formula & space group & system & method & remark & result \\
\hline
bare C54-TiSi$_2$(001) slab & - & reaction Hf(NMe2)4 → Hf(NMe2)3* + NMe2* (Hf(NMe2)4 = tetrakis(dimethylamido)hafnium) at a full inhibitor layer of trimethoxy(propyl)silane (bound by Si(nPr)(OMe)3 → SiC5H13O2* + CH3O*; 1.3 per nm²), less one molecule per cell,, 1.57 nm² of surface per supercell & r2SCAN+rVV10 & not checked against measurements; the slab has a lower form & ΔE‡ relative to the separated reactants -2.76 eV; ΔE‡ (from the adsorbed state) 0.70 eV; change in transition-state energy on inhibition, inhibited minus uninhibited, most favourable site on each surface 0.05 eV; reaction energy to the adsorbed products, relative to the separated reactants -3.14 eV \\
gaseous InMe2(OSiMe3) & - & name: dimethyl(trimethylsiloxo)indium & B2GP-PLYP-D3(BJ)//ωB97X-D3(BJ) & not checked against measurements & first vertical ionization energy 9.36 eV; adiabatic ionization energy 8.45 eV; adiabatic electron affinity 0.66 eV; VDE of the anion 1.59 eV \\
an isolated pair of neutral K and W atoms & - & lowest electronic state found, relative to the separate atoms & scalar-relativistic PBE0 & not checked against measurements; lacks spin-orbit coupling, which matters here & interatomic potential at 2.8 Å -0.731 eV \\
gas-phase dissociative electron attachment e⁻ + AsCl2(NHMe) → AsCl2⁻ + NHMe & - & - & ωB97M-V//ωB97X-D3(BJ) & not checked against measurements; a ground state's spin is unsure & thermochemical threshold E$_{th}$(0 K) 1.00 eV \\
59° asymmetrical ($\bar{9}$ 3 4)//(7 $\bar{1}$ $\bar{1}$6) boundary in C11b-structured MoSi$_2$ & - & - & DFT-r2SCAN & - & largest interstitial void radius (void center to nearest nucleus) 2.21 angstrom \\
adsorbate-free Ir(111) & - & surface Ir atom (bonded to H and 9 Ir; level with the adsorbate-free surface's top heavy atom) beside reacted HCHO (split into CHO (on Ir) and H (on Ir)), adsorption density 0.98 nm⁻² & r2SCAN ΔSCF on r2SCAN+rVV10 geometries & other products may be lower & iridium 4f7/2 electron binding energy below the Fermi level after calibration against a single experimental peak 60.54 eV; Ir 4f7/2 binding energy shift relative to the substrate peak -0.27 eV; initial-state contribution to the Ir 4f7/2 core-level shift relative to the substrate peak -0.44 eV; Ir 4f7/2 XPS shift due to final-state effects, measured from the substrate's own peak 0.17 eV \\
amorphous 1:3:2 indium-gallium-zinc oxide & - & O atom (neighbours Ga at 1.94 Å (which has 4 O), Ga at 1.94 Å (4 O), Zn at 2.11 Å (4 O), In at 2.24 Å (5 O); 3.72 Å from the defect) at an O vacancy (charge +2; the missing O was bonded to 2 In, 1 Ga and 1 Zn; nearest metals Ga at 2.1 Å, In at 2.3 Å, Zn at 2.5 Å, In at 2.7 Å and Ga at 3.6 Å) & r2SCAN with a full core hole & such values missed their lab check; a learned potential made the glass; includes a lasting rearrangement of the glass & change in oxygen K-edge X-ray absorption onset energy from that of the same atom without the defect 0.73 eV; O K-edge XANES centroid shift (same atom, with defect minus without) -0.05 eV \\
hydroxylated monoclinic HfO$_2$($\bar{1}$11) surface (2.3 terminal OH/nm², 2.3 bridging OH/nm²) & - & C atom (in CO2; bonded to 2 O, and to O of the surface) of reacted CO2 (turned into CHO3 (with OH from the slab, on Hf)), adsorption density 0.76 nm⁻² & HSE06 ΔSCF on r2SCAN+rVV10 geometries & its lab check passed, but had no case like this; other products may be lower; less sure, as electrons probably drifted into a level that the hole pulls down & C 1s core-electron binding energy (CEBE) from the adsorbate-free substrate's vacuum level on a scale anchored to one measured line 295.67 eV \\
the gas-phase reaction Mo(N(CH3)2)4 → Mo(N(CH3)2)3 + N(CH3)2 & - & - & ωB97M-V//PBE0-D3(BJ) & not checked against measurements & enthalpy of reaction at 298 K 292.1 kJ mol⁻¹ \\
Si3N4 & P63/m & cleavage on the (10-11) plane, β-Si3N4-type structure, cut between atomic planes 0.26 Å apart, with N outermost on both sides & DFT-r2SCAN & - & unrelaxed separation energy at an opening displacement of 0.15 Å 0.334 J/m2; unrelaxed separation energy at an opening displacement of 0.3 Å 1.084 J/m2; unrelaxed separation energy at an opening displacement of 0.45 Å 1.995 J/m2; unrelaxed separation energy at an opening displacement of 0.6 Å 2.929 J/m2; unrelaxed separation energy at an opening displacement of 0.8 Å 4.088 J/m2; unrelaxed separation energy at an opening displacement of 1.05 Å 5.304 J/m2 \\
Mo(110) at a terrace loading of 0.9 F/nm² & - & etch step *MoO2 + *F → MoO2F(g) (the Mo is an adatom, and takes F from the terrace), periodic surface cell, 1.12 nm² in area & rev-vdW-DF2//r2SCAN+rVV10 & not checked against measurements & ΔE$_{rxn}$ (to adsorbed products) 0.35 eV; ΔE$_r$ to the lowest-energy adsorbed product found -0.14 eV \\
dissociation of adsorbed Hf(NH)Cl$_4$ into adsorbed Hf(NH)Cl$_3$ and Cl on the Hf/N-terminated HfN(100) surface & - & - & r2SCAN+rVV10//rev-vdW-DF2 & this method puts whole depositions too far uphill; the program warned about an electronic state & ΔE$_r$ (each adsorbed species calculated separately) -0.52 eV \\
amorphous form of InGaZnO$_4$ & - & O atom (bonded to 1 Ga and 2 Zn at 1.86 to 1.98 Å), pristine, quenched model 6 & r2SCAN with semicore states & such values missed their lab check; a learned potential made the glass & ¹⁷O quadrupole coupling C_Q (eQV_zz/h) -3.26 MHz \\
free pair of neutral potassium and chromium atoms & - & lowest-lying state found, measured from the free-atom dissociation limit & scalar-relativistic r2SCAN & not checked against measurements & interatomic potential at 0.2 Å 8741.1 eV; interatomic potential at 0.25 Å 5497.2 eV; interatomic potential at 0.3 Å 3603.0 eV; interatomic potential at 0.35 Å 2440.8 eV; interatomic potential at 0.4 Å 1700.2 eV; interatomic potential at 0.45 Å 1223.4 eV \\
the reaction CHCC* → CH* + C2* on Al-terminated RuAl(100) & - & - & rev-vdW-DF2 & not checked against measurements & ΔE$_r$ (each adsorbed species calculated separately) 0.93 eV \\
clean ruthenium (0001) surface & - & reaction Ru(C6H6)(chd) → C12H13Ru* + H* (by C-H scission; Ru(C6H6)(chd) = (benzene)(1,3-cyclohexadiene)ruthenium) at a full inhibitor layer of (dimethylamino)trimethylsilane (bound by SiMe3(NMe2) → SiC5H14N* + ½ H2; 1.9 per nm²), 1.57 nm² of surface per supercell & r2SCAN+rVV10 & the inhibitors move aside, over an unknown barrier & interatomic distance between the reacting carbon and hydrogen atoms at the transition state 1.46 angstrom; interatomic distance between the reacting hydrogen and ruthenium atoms at the transition state 1.71 angstrom; interatomic distance between the reacting carbon and ruthenium atoms at the transition state 3.07 angstrom \\
free pair of neutral beryllium and bismuth atoms & - & lowest-lying state found, measured from the free-atom dissociation limit & scalar-relativistic r2SCAN & not checked against measurements & interatomic potential at 0.15 Å 9532.6 eV; interatomic potential at 0.2 Å 5327.3 eV; interatomic potential at 0.25 Å 3323.0 eV; interatomic potential at 0.3 Å 2205.7 eV; interatomic potential at 0.35 Å 1513.4 eV; interatomic potential at 0.4 Å 1070.0 eV \\
Si$_{32}$P$_4$O$_{74}$ model of phosphosilicate glass with one phosphorus atom per eight silicon atoms & - & reaction P-O + HCl → P-Cl + H-O of one molecule with one P-O bond, transition state of attack on P bonded to 4 O at one representative 1.56 Å bond, leaving O bonded to 1 P and 1 Si, 144° bond angle at that O & r2SCAN+rVV10 & the glass is a bond-switching model; other bonds change too; the highest of 2 saddles; a higher saddle may lie on the way & P–O distance for the scissile bond (attacked to departing atom) 1.57 angstrom; internuclear distance r between the attacked phosphorus and the chlorine of the attacking molecule 2.38 angstrom; distance between the Cl of the molecule and the transferred H 2.19 angstrom; O(leaving)–H(transferred) distance 3.14 angstrom \\
bare α-quartz SiO2(0001), closed by siloxane bridges & - & band of the symmetric C-H stretch of CH3 bonded to C (4 modes per cell) at the reacting site after the step Hf(NEtMe)4 → Hf(NEtMe)3* + NEtMe*, computational cell 1.4 nm² in area & r2SCAN+rVV10 & the product may have lower forms & mean internuclear distance r of the bonds taking part in the stretch 1.093 angstrom; bond-projected interatomic force constant in Cartesian coordinates 29.7 eV/Å² \\
gas-phase reaction Co(MeCp)(cod) + H2 → CoH(cod) + MeCpH & - & cod: 1,5-cyclooctadiene & PBE0-D3(BJ) & - & size of the imaginary frequency along the reaction coordinate at the transition state 896 cm^-1; r$_{TS}$(H-H, breaking) 1.315 angstrom; d(Co-C) of the breaking bond in the transition state 2.154 angstrom; d$_{TS}$(C-H), forming bond 1.393 angstrom; d$_{TS}$(Co-H), forming bond 1.528 angstrom \\
gaseous HfI2⁺ & - & doublet, cation of: hafnium diiodide & ωB97X-D3(BJ) & - & zero-point vibrational energy (ZPVE) 0.035 eV \\
amorphous 4:2:3 indium-gallium-zinc oxide & - & O atom (neighbours Ga at 1.87 Å (which has 4 O), In at 2.13 Å (4 O), In at 2.16 Å (5 O); 2.76 Å from the defect) at an O vacancy (charge 0; the missing O was bonded to 1 In, 1 Ga and 2 Zn; nearest metals Ga at 1.7 Å, Zn at 1.9 Å, Zn at 2.0 Å, In at 2.9 Å and Ga at 3.2 Å) & r2SCAN ΔSCF & not checked against measurements; a learned potential made the glass & O 1s binding energy relative to the average for oxygen in the defect-free film -0.15 eV \\
MoSe$_2$ with 4 layers stacked AbA, CaC, AcA, CaC from the bottom up & - & site letters run upward through the stack, cations lowercase and anions uppercase & rev-vdW-DF2 with spin-orbit coupling & not checked against measurements & VBM at Γ relative to the vacuum level above -5.224 eV; layer 1 contribution to the VBM (layers counted from the bottom) 16 %; layer 2 contribution to the VBM (layers counted from the bottom) 45 %; layer 3 contribution to the VBM (layers counted from the bottom) 33 %; layer 4 contribution to the VBM (layers counted from the bottom) 7 %; CBM at 0.56 of Γ→K vs. vacuum (top surface) -4.304 eV \\
Si(001)-2×1 with H termination & - & reaction GeH3(g) + H* → GeH4(g) (abstraction by a radical) at a surface Si atom, simulation box cross-sectional area: 2.36 nm2 & transition-state theory on rev-vdW-DF2//r2SCAN+rVV10 & r2SCAN+rVV10 missed its lab check on barriers; a barrierless path may exist & log_10 r for barrier crossing from the gas phase (r in s⁻¹ per unoccupied site, p = 1 Torr, T = 800 °C) 4.6; log_10 r for barrier crossing from the gas phase (r in s⁻¹ per unoccupied site, p = 1 Torr, T = 1000 °C) 4.5 \\